Simulation summary

1. ordered Sn₀.₅Ge₀.₅N (Ima2), (010)-oriented surface, slab thickness = 7.7 Å: r2SCAN surface energy 1.15 J/m2
2. Ge₂Sb₂Te₅ (GST225) (Cm), (010)-oriented surface, slab thickness = 12.0 Å: optB88-vdW (remark: doubtful: it includes the strain energy of another functional's geometry) surface energy 0.28 J/m2
3. FeCoN (Pmn2₁), (100)-oriented surface, slab thickness = 4.2 Å: PET-OMat-S (machine-learned potential) surface energy 1.64 J/m2
4. Sr₃P₄ (Fdd2), (010)-oriented surface, slab thickness = 8.6 Å: r2SCAN surface energy 0.60 J/m2
5. FeCoNi (I4mm), (100)-oriented surface, slab thickness = 6.1 Å: r2SCAN (remark: doubtful: it includes the strain energy of another functional's geometry) surface energy 2.53 J/m2
6. LiAgCl₂ (R3m), (112̄0)-oriented surface, slab thickness = 4.0 Å: CHGNet 0.3.0+D3(BJ) (machine-learned potential) surface energy 0.21 J/m2
7. TiCoNiSi₂ (I4̄m2), (100)-oriented surface, slab thickness = 7.1 Å: PBEsol surface energy 2.51 J/m2
8. ordered Cs₀.₅Rb₀.₅H (R3̄m), (112̄0)-oriented surface, slab thickness = 4.4 Å: PET-OMAD-S+D3(BJ) (machine-learned potential) surface energy 0.31 J/m2